[DFT-r2SCAN] amorphous Ga-Zn oxide (Ga:Zn = 1:1), O atom (bonded to 1 Ga and 2 Zn; to 2 Ga and 1 Zn without the defect; 3.76 Å from the defect) at interstitial H (charge +1; as a hydroxyl; nearest metals Ga at 2.4 Å, Zn at 2.6 Å, Zn at 2.9 Å, Ga at 3.2 Å and Zn at 3.2 Å) (remark: such values missed their lab check; a learned potential made the glass; includes a lasting rearrangement of the glass): ¹⁷O quadrupolar coupling constant C_Q = 4.80 MHz, electric-field-gradient (EFG) asymmetry η = 0.56
[RPBE at r2SCAN's lattice] 4H-silicon carbide, defect pair of boron replacing carbon and chlorine replacing carbon, polytype 4H, defect charge -2, local symmetry C1: ⟨d(B–Si)⟩ over 4 Si neighbors of the defect B = 1.897 Å
[optB88-vdW//rev-vdW-DF2] the reaction MoO* → Mo* + O* on Si-terminated Mo3Si(110) precovered with 14.8 Si per nm², 1.35 nm² cell (remark: the same calculation in rev-vdW-DF2 missed its lab check on clean surfaces' barriers; the surface itself rearranges; an adsorbed state may be short-lived; the layer has a lower arrangement that the search missed; the barrier may be too high, as the path starts above the reactants' lowest state; the saddle has no imaginary mode on a rigid slab; a lower path, on which other bonds change too, may exist): activation energy (Ea) relative to the adsorbed reactant state = 0.72 eV
[DFT-r2SCAN] Nb-doped Σ5 (001) twist grain boundary in bcc Mo, solute swapped for a Mo atom 1.7 Å from the plane of the boundary, one per 0.99 nm² of boundary area (remark: this method missed its lab check): solute binding energy relative to a substitutional site in bulk Mo, negative if bound = -0.04 eV
[r2SCAN on r2SCAN+rVV10 geometries] α-cristobalite SiO2(101) with 4.9 single silanols per nm², C atom (in C6H13O3V; bonded to H, O and 2 C) of the adsorbed product of the step O-VO(OiPr)2* + H → O-VO(OiPr)(OCMe2)* + H2 (earlier: VO(OiPr)3 binds at O-H and loses OiPr as iPrOH), coverage 0.61 per nm² (remark: the product may have lower forms): Bader effective charge of carbon in the ground state = 0.56 e, Bader atomic charge q(C) in the core-hole final state, hole charge counted = -0.55 e, change in adsorbate Bader electron population from the ground state to the core-hole state (overestimates electron transfer) = 0.11
[harmonic transition-state theory on optB88-vdW//rev-vdW-DF2] reaction Ti(N(CH3)2)3(Cp)* → Ti(N(CH3)2)3* + (Cp)* on Si-terminated C54-TiSi2(111) precovered with 7.7 CH3 per nm², surface cell area 1.82 nm² (remark: the same calculation in rev-vdW-DF2 missed its lab check on clean surfaces' barriers; the surface itself rearranges; only an estimate, as no saddle converged; may be too fast, as any rise to the separated fragments isn't counted): log10 γ (reaction probability per gas-phase collision with the surface, no blocking by the layer, 300 °C) = -16.5
[DFT-r2SCAN] Li on Zr's site in amorphous Cu50Zr50, mean over sites (remark: not checked against measurements; a learned potential made the glass; only 1 site gave a value): substitution energy relative to bulk Li and bulk Zr = 0.68 eV
[HSE06 on r2SCAN geometries] amorphous indium gallium zinc oxide with an atomic ratio of In:Ga:Zn = 1:3:6, Ga atom (bonded to 4 O; 2.89 Å from the defect) at interstitial H (charge -1; as H on metal; nearest metals Zn at 1.6 Å, Zn at 1.7 Å, Zn at 2.8 Å, Zn at 2.8 Å and Ga at 2.9 Å) (remark: such values missed their lab check; a learned potential made the glass; usually not the lowest form at this charge; includes a lasting rearrangement of the glass): C_Q(⁷¹Ga) = -12.0 MHz